r2SCAN predicts that PbCdSeTe in R3m (-1.6% uniaxial strain along [0001]) has a mean transverse strain ε_trans of 0.541 %.
PBE+D3(BJ) predicts that 1T-tin diselenide in No. 164 (+1.5% uniaxial strain parallel to [11-20]) has a mean transverse strain ε_trans of -0.513 %.
PBE gives ScHf3 in No. 194 (+1.6% uniaxial strain parallel to [0001]) a mean transverse strain ε_trans of -0.386 %.
PBE gives Ta3Nb2VN6 in P-6 (+0.5% uniaxial strain along [0001]) a mean transverse strain ε_trans of -0.095 %.
PBE+D3(BJ) predicts that Zn2SbBr in No. 156 (+3% uniaxial strain parallel to [1-100]) has a mean transverse strain ε_trans of -0.971 %.
PBEsol gives Ba3ZrSn2O9 in No. 123 (+0.5% uniaxial strain parallel to [001]) a mean transverse strain ε_trans of -0.112 %.
PBE gives Li4AgInSn2 in No. 166 (+1.5% uniaxial strain parallel to [11-20]) a mean transverse strain ε_trans of -0.389 %.
PBE predicts that CdZnTe2 in No. 156 (-2% uniaxial strain parallel to [11-20]) has a mean transverse strain ε_trans of 0.577 %.
PBEsol predicts that ZrTaC2 in R-3m (-2% uniaxial strain along [0001]) has a mean transverse strain ε_trans of 0.506 %.
PBE+D3(BJ) gives W3MoS2Se6 in No. 156 (-2% uniaxial strain parallel to [1-100]) a mean transverse strain ε_trans of 0.349 %.
PBEsol predicts that Al2PAs in P-4m2 (-1% uniaxial strain along [110]) has a mean transverse strain ε_trans of 0.345 %.
PBE gives La2NiS4 in No. 139 (-2% uniaxial strain parallel to [001]) a mean transverse strain ε_trans of 0.491 %.